First-principles data

HSE06+D3 gives trigonal Hf2S4Se2Sn (P-3m1) (+1.8% shear strain between [0001] and [1-100]) (remark: without LO-TO splitting) a highest-frequency Γ mode without LO–TO splitting of 328 cm⁻¹. PBEsol predicts that L12 Cu3Pt (at 3 GPa) has a calculated energy band gap of 0.0 eV. Experimentally, Cu3Pt (ordered L1_2, Pm-3m) at ambient pressure has a band gap of 0 eV (metallic, no gap). PBEsol predicts that Hg5SSe3Te (Imm2) (remark: metallic, and in good metals electrons carry most of the heat; the lattice part leaves out scattering by electrons, so may be too high) has a lowest zone-centre optic mode frequency (negative when imaginary) of 14.14 cm⁻¹ and a κ_l,avg (300 K, no isotope scattering) of 0.525 W/m-K. DSH gives BaB2SnO6 (R-3) a calculated energy band gap of 7.8 eV. PBEsol gives hexagonal AgCaGe (P6_3/mmc) a cell volume per atom of 21 A^3/atom. r2SCAN predicts that Cu2InGaTe4 (I-42m) (+1% biaxial strain in the (001) plane) has a relative change in the (001) interplanar spacing of -1.149 %. r²SCAN+D3(BJ) gives GeBiTe3 (R-3) (+1.5% uniaxial strain along [1-100]) a calculated lowest direct band-gap energy E_dir of 0.603 eV. r2SCAN gives hexagonal Ba2Ge3Si (P-6m2) a formation energy per atom of -0.5 eV per atom. PET-OMat-S (machine-learned potential) predicts that rhombohedral As3BIn6P4 (R3m) has a G_Hill of 27.75 GPa, an isotropic Young's modulus in the Voigt–Reuss–Hill (VRH) scheme of 71.76 GPa, an elastic tensor component C11 of 92.08 GPa, an elastic tensor component C12 of 42.35 GPa, an elastic tensor component C13 of 32.56 GPa and an elastic tensor component C33 of 123.3 GPa. OFR2 predicts that orthorhombic GaLa2Ni (Amm2) has a cell volume per atom of 24 A^3/atom. PBEsol predicts that D022 Pd3V (I4/mmm) (-1% biaxial strain in the (001) plane) has a N(E) within ~0.2 eV of E_F of 0.838 states/eV per atom, an average Fermi velocity of 2.987 10⁵ m/s, a spin polarization near the Fermi level of 19.32 %, a maximum site-projected spin moment of 0.339 Bohr magnetons, a total energy per atom referenced to zero strain of 2.530 meV per atom and an average of the two in-plane principal stresses (tension taken as positive) of -2.832 GPa. HSE06 predicts that orthorhombic C2Fe3Ni3Zn2 (Fmmm) has a total magnetic moment per atom of 0.9 μB/atom.